Computed values

1. O5 Sb1 Ta1 [Cmcm]: HSE computed lowest direct bandgap 4.178 eV